formula  method  remark  result
film of Pt(001) on TiN(001)  r²SCAN+rVV10  -  spacing 1.98 Å
Ni(111) on YVO4(110) (zircon structure)  r²SCAN+rVV10  this method failed a lab check: a work of adhesion's change between two substrates  work of separation 1.11 J/m²; work of adhesion (at most twice the metal's surface energy) 1.11 J/m²; contact angle 123 degrees